First-principles data

We ran LAK on r²SCAN geometries on a Ga atom (bonded to 5 O; 3.53 Å from the defect) at interstitial H (charge -1; as H on metal; nearest metals Zn at 1.6 Å, In at 2.1 Å, Zn at 2.8 Å, In at 3.0 Å and Ga at 3.3 Å) in amorphous InGaZnO4 (remark: such values missed their lab check; a learned potential made the glass; usually not the lowest form at this charge) and found that its ⁷¹Ga quadrupolar coupling constant C_Q is 11.7 MHz.